Computed values

| formula | system | theory | remark | result |
|---|---|---|---|---|
| intermediate in the aqueous cleavage of the Si-O bond of Si(OSi(OH)3)(OH)2-OSi(OH)3 (a cluster model of SiO2) by F⁻ | 3 further explicit waters, etchant at 1 mol/L, associative path; at this point: adduct | ωB97M-V/SMD//B3LYP-D4 | - | WBI of the Si–O bond to the leaving group 0.54; IAO charge on the central Si atom 1.91 e; IAO-derived partial atomic charge on the O being displaced -1.05 e; Wiberg bond index (WBI) for the new Si-F bond 0.48 |
| second transition state in the aqueous cleavage of the Si-O bond of SiF3-OB(OH)3⁻ (a cluster model of borosilicate glass) by F⁻ | 3 further explicit waters, etchant at 1 mol/L, associative path; at this point: Si-O forms | ωB97M-V/SMD//B3LYP-D4 | continuum solvation is poor at so high a charge | WBI of the Si–O bond to the leaving group 0.69; IAO charge on the central Si atom 2.00 e; IAO-derived partial atomic charge on the O being displaced -0.91 e; Wiberg index of the developing Si···O bond 0.10 |
| the second intermediate in the aqueous cleavage of the Si-O bond of Si(OH)-O at a corner of the cube Si8O12, whose other corners bear H (a cluster model of SiO2) by HF with H3O⁺ | 3 further explicit waters, etchant at 1 mol/L, its parts already together, associative path; at this point: adduct | ωB97M-V/SMD//B3LYP-D4 | - | WBI of the Si–O bond to the leaving group 0.66; IAO charge on the central Si atom 1.90 e; IAO-derived partial atomic charge on the O being displaced -0.99 e; Wiberg bond index (WBI) for the new Si-F bond 0.37 |
| second transition state in the aqueous cleavage of the Si-O bond of Si(CH2Cl)(OH)2-OSiH3 (a cluster model of a low-k film or a silane's monolayer) by OH⁻ | 3 further explicit waters, etchant at 1 mol/L, associative path; at this point: Si-O breaks | ωB97M-V/SMD//B3LYP-D4 | - | WBI of the Si–O bond to the leaving group 0.20; IAO charge on the central Si atom 1.79 e; IAO-derived partial atomic charge on the O being displaced -1.06 e |
| the first transition state in the aqueous cleavage of the Si-O bond of Si(CH3)-O at a corner of the cage Si4O6, whose other corners bear H (a cluster model of a low-k organosilicate) by HF with H3O⁺ | 3 further explicit waters, etchant at 1 mol/L, its parts already together, associative path; at this point: Si-F forms and 2 H transfers | ωB97M-V/SMD//B3LYP-D4 | - | WBI of the Si–O bond to the leaving group 0.60; IAO charge on the central Si atom 1.78 e; IAO-derived partial atomic charge on the O being displaced -1.03 e; Wiberg index of the developing Si···F bond 0.23 |
| first intermediate in the aqueous cleavage of the Si-O bond of SiF3-OSi(OH)3 (a cluster model of SiO2) by HF with H3O⁺ | 3 further explicit waters, etchant at 1 mol/L, its parts already together, associative path; at this point: adduct | ωB97M-V/SMD//B3LYP-D4 | - | WBI of the Si–O bond to the leaving group 0.68; IAO charge on the central Si atom 2.06 e; IAO-derived partial atomic charge on the O being displaced -1.02 e |
| second transition state in the aqueous cleavage of the Si-O bond of Si(OSiH3)(OH)2-OSiH3 (a cluster model of SiO2) by H2O2 (keeping its O-O bond) | 3 further explicit waters, etchant at 1 mol/L, associative path; at this point: H transfer | ωB97M-V/SMD//B3LYP-D4 | - | WBI of the Si–O bond to the leaving group 0.43; IAO charge on the central Si atom 1.86 e; IAO-derived partial atomic charge on the O being displaced -0.89 e |
| TS2 for Si–O bond cleavage in Si(OH)3-OSi(OH)3 (SiO2 cluster model) by aqueous H2F3⁻ | 3 further explicit waters, etchant at 1 mol/L, associative path; at this point: Si-O breaks and H transfer | ωB97M-V/SMD//B3LYP-D4 | - | WBI of the Si–O bond to the leaving group 0.36; IAO charge on the central Si atom 1.93 e; IAO-derived partial atomic charge on the O being displaced -0.92 e |